Calculated properties

With r²SCAN, we obtain for CaMg$_{40}$Zn$_{7}$N$_{32}$(011) surface [Imm2] (remark: may be polar) a surface energy of 1.49 J/m².
Calculations on HfZr$_{4}$N(20$\bar{1}$) surface [C2/c] (slab: large) with RPBE yield an adsorption energy of CO by RPBE of -2.836 eV.